Simulation summary

Compound, Symmetry, Functional, Wavelength of the dip in reflectivity [nm], R at the reflectance dip [%]
CrHfN₂, I4₁/amd, r²SCAN, 510, 18
BaPdSb, I4₁md, r2SCAN+rVV10, 430, 25